Within LDA on r2SCAN+rVV10 geometries, the 180° DW on (010) in o-ZrO2 (Pca21) (with the tetragonal pattern kept and the polar layers shifted by half a cell, at -3% biaxial strain across the polar axis) (remark: not checked against measurements) is found to have a DW energy of 292.7 mJ/m².
Within HSE06 on r2SCAN+rVV10 geometries, the 180° DW on (010) in o-Hf0.5Zr0.5O2 (Pca21) (with the tetragonal pattern kept and the polar layers in register, cations ordered in planes that alternate along c, at -2% biaxial strain across the polar axis) (remark: not checked against measurements) is found to have a DW energy of 389 mJ/m² and a barrier to translate the whole wall by one step with each O remaining in its original cation tetrahedron of 29.0 mJ/m².